{"compound": "Cs4Hg3Zn3Si2Se12", "space_group": "C2/c", "method": "DFT (r2SCAN)", "bulk modulus [GPa]": 27}
{"compound": "KNa3Ta2W2O12", "space_group": "R-3m", "method": "DFT (r2SCAN)", "magnetic moment [μB/atom]": 0.00}
{"compound": "CdI2-type titanium ditelluride", "method": "r2SCAN+rVV10", "shear modulus [GPa]": 20, "Young's modulus [GPa]": 50}
{"compound": "Cd2SbAs", "space_group": "P2_12_12_1", "system": "temperature: 300", "method": "Boltzmann equation in r2SCAN+rVV10", "mean lattice thermal conductivity at 300 K by the Boltzmann equation in r2SCAN [W/(m K)]": 0.99, "lattice thermal conductivity in its worst direction at 300 K by the Boltzmann equation in r2SCAN [W/(m K)]": 0.90, "ratio of the best direction's lattice thermal conductivity to the worst's at 300 K by the Boltzmann equation in r2SCAN": 1.23, "mean width of the phonons, as a share of their frequency, at 300 K by the Boltzmann equation in r2SCAN [%]": 4.50, "share of the lattice thermal conductivity that is tunnelling between modes at 300 K by the Boltzmann equation in r2SCAN [%]": 14.00}
{"compound": "BeB2O4", "space_group": "Pna2_1", "method": "DFT (r2SCAN)", "volume [Å³/atom]": 7.0}
{"compound": "intermetallic Ca3Mg5Zn10", "space_group": "Cc", "method": "DFT (r2SCAN)", "highest vibration at Γ, without the longitudinal shift [cm⁻¹]": 280, "lowest optical vibration [cm⁻¹]": 51, "frequency of Ca in step with its own copies [cm⁻¹]": 172}
{"compound": "Li2SrPbV2O8", "space_group": "Pc", "method": "DFT (r2SCAN)", "formation energy [eV/atom]": -2.57}
{"compound": "TiGe3O8", "space_group": "Cmmm", "method": "hybrid DFT (HSE06)", "volume [Å³/atom]": 9.6}
{"compound": "intermetallic Cr2Co4Ga7", "space_group": "R-3m", "method": "DFT (r2SCAN)", "remark": "the magnetic order is undecided", "largest atomic moment [μB]": 2.97, "magnetisation [T]": 0.00, "size of the spin polarisation at Fermi level [%]": 0.00, "lead of parallel spins over the best other order [meV per magnetic atom]": -2}
{"compound": "scandium hafnium tantalum nitride Sc7Hf2TaN10", "space_group": "P2/m", "method": "DFT (r2SCAN)", "magnetic moment [μB/atom]": 0.00}
{"compound": "manganese vanadium sulfide MnVS3", "space_group": "P2_1/m", "method": "DFT (r2SCAN)", "depth of absorption at 30.4 nm by TDDFT [nm]": 63.3, "depth of absorption at 58.4 nm by TDDFT [nm]": 10.3, "reflectance at 30.4 nm by TDDFT [%]": 0.18, "reflectance at 58.4 nm by TDDFT [%]": 22.2}
{"compound": "Sr6Y2ZrN6", "space_group": "P-31m", "system": "spin-orbit: if heavy", "method": "phonons alone in r2SCAN, at 300 K", "phonon-limited resistivity at 300 K in r2SCAN, with any correction for spin-orbit coupling [μΩ cm]": 33.90, "mean free path of electrons at 300 K in r2SCAN, with any correction for spin-orbit coupling [nm]": 13.5}
{"compound": "lithium indium phosphide Li3InP2", "space_group": "Cmce", "method": "ensemble Monte Carlo (on r2SCAN's valleys corrected by HSE06)", "drift velocity of electrons at 100 kV/cm [10⁷ cm/s]": 1.24}
{"compound": "BaLa3SbSi3O13", "space_group": "P21", "system": "temperature: 300", "method": "Boltzmann equation in the hybrid HSE06", "mean lattice thermal conductivity at 300 K by the Boltzmann equation in HSE06 [W/(m K)]": 0.81, "lattice thermal conductivity in its worst direction at 300 K by the Boltzmann equation in HSE06 [W/(m K)]": 0.78, "ratio of the best direction's lattice thermal conductivity to the worst's at 300 K by the Boltzmann equation in HSE06": 1.08, "mean width of the phonons, as a share of their frequency, in HSE06 at 300 K [%]": 5.4, "share of the lattice thermal conductivity that is tunnelling between modes at 300 K by the Boltzmann equation in HSE06 [%]": 52.44}
{"compound": "Li2Si3O7", "space_group": "Cmc21", "method": "DFT (r2SCAN)", "formation energy [eV/atom]": -2.86}
{"compound": "scandium aluminum nitride ScAl13N14", "space_group": "P3", "method": "r2SCAN, of the electrons alone, at long wavelengths", "birefringence": 0.041, "refractive index": 2.094}